formula; symmetry; functional; κL (Slack, 300 K) [W/(m K)]
ordered Cs14Hg0.5Zn3.5P7; R-3; Slack's formula on r²SCAN's elastic constants; 0.1
Y4Mg3In14Sn3N24; P3; Slack's formula on r²SCAN's elastic constants; 2.1
ordered K1.5Na1.5Bi; P-4m2; Slack's formula on r²SCAN+rVV10's elastic constants; 1.6
BeAl2HfN4; Pc; Slack's formula on r²SCAN's elastic constants; 8.4
Ir2Pt3P10; P21/c; Slack's formula on r²SCAN's elastic constants; 17.1
ZrW2N4; Cc; Slack's formula on r²SCAN's elastic constants; 13.3
WO2; Fm-3m; Slack's formula on r²SCAN+U's elastic constants; 84.0
ordered W0.5Mo0.5TeS; Pmc21; Slack's formula on r²SCAN+rVV10's elastic constants; 4.9
ScSbO4; Cmmm; Slack's formula on r²SCAN's elastic constants; 23.2
GaSCl; P213; Slack's formula on r²SCAN's elastic constants; 0.3
KNaNi2O4; P1; Slack's formula on r²SCAN+U's elastic constants; 0.5